DFT results

HSE12s run on VW4Si3 (I4/mcm), (101) surface, 10.7 Å film finished: work function = 4.51 eV
HSE06 run on CuNb2Ti (110) (P4mm, No. 99), 9.2 Å film finished: work function = 4.40 eV
r2SCAN run on Co3Cu4 (100) (I4mm, No. 107), 3.7 Å film finished: work function = 4.27 eV
HSE06 run on La3Sb2Sn (010) (Immm, No. 71), 9.7 Å film finished: work function = 4.11 eV
PBEsol run on Hf5Ru6Sn (001) (Immm, No. 71), 13.6 Å film finished: work function = 4.47 eV
rVV10 run on Se6SnTaZr (Cm, No. 8), sheet, 2 layers (remark: doubtful) finished: work function = 5.52 eV
PBEsol run on GdHg (110) (Pm-3m, No. 221), 7.8 Å film finished: work function = 3.49 eV
r2SCAN run on Au4In2Sb (10-11) (R-3m, No. 166), 15.6 Å film finished: work function = 4.52 eV
PBEsol run on In2NZr6 (111) (Fm-3m, No. 225), 10.3 Å film finished: work function = 4.13 eV
r2SCAN run on CuNbPt, (11-20) film, about 9 Å thick, with Mn for the outermost Cu finished: work function = 4.62 eV
MS0 run on AlIn4P4Sb (100) (I-4m2, No. 119), 6.3 Å film (remark: doubtful) finished: work function = 4.68 eV
LDA run on CuZr8 (100) (I4/mmm, No. 139), 18.9 Å film finished: work function = 3.70 eV
PBEsol run on RuSiTa (010) (Pnma, No. 62), 3.8 Å film finished: work function = 4.73 eV
vdW-DF-cx run on MoO6Ta2 (001) (P42/mnm, No. 136), 12.8 Å film finished: work function = 3.70 eV
r2SCAN run on C3Si2Ta (010) (Cmc21, No. 36), 8.5 Å film finished: work function = 4.34 eV
LDA run on TiSn2S6, Nb substituting for Ti in a sheet, 1 in 4 finished: work function = 6.43 eV
LDA run on Cu8Al3 (C2/m), (100) surface, 4.0 Å film finished: work function = 4.74 eV
r2SCAN+SOC run on CuPtZr4 (110) (P4/mmm, No. 123), 4.6 Å film finished: work function = 3.82 eV
LDA run on NbSbSi (100) (P4/nmm, No. 129), 5.4 Å film finished: work function = 4.61 eV
PBEsol run on S3Sn2Te, bismuth at the tin position (BiSn) (next to 4 S and 2 Te) in a sheet, 1 in 12 finished: work function = 5.84 eV
r2SCAN+SOC run on AlCu2Ta (110) (P4/mmm, No. 123), 8.1 Å film finished: work function = 4.42 eV
r2SCAN run on As2CaCo4 (100) (P42/mnm, No. 136), 14.4 Å film finished: work function = 4.59 eV
LDA run on MgZn2 (001) (C2/c, No. 15), 12.1 Å film finished: work function = 3.99 eV
PBEsol run on GaNi2Zr, (110) film, about 8 Å thick finished: work function = 3.89 eV
PBEsol run on AgBiSr2 (110) (Fm-3m, No. 225), 11.2 Å film finished: work function = 2.94 eV
HISS run on Al4Co2NbRu3 (110) (P4mm, No. 99), 6.4 Å film finished: work function = 4.70 eV
HSE06 run on Ni4Sn2Sr, (101) film, about 8 Å thick, with Pt for the outermost Ni finished: work function = 3.84 eV
r2SCAN run on N6Sc5Zr (010) (C2/m, No. 12), 14.3 Å film finished: work function = 2.14 eV
HSE06 run on AuNi3Sn3 (Cm), (010) surface, 6.0 Å film finished: work function = 4.53 eV
HISS run on Mg2La3In (P4/mmm), (101) surface, 14.8 Å film finished: work function = 2.89 eV
HSE06 run on Cu2RhSc (100) (I4/mmm, No. 139), 3.7 Å film finished: work function = 3.28 eV
OFR2 run on As4Fe (001) (C2/m, No. 12), 9.3 Å film finished: work function = 4.84 eV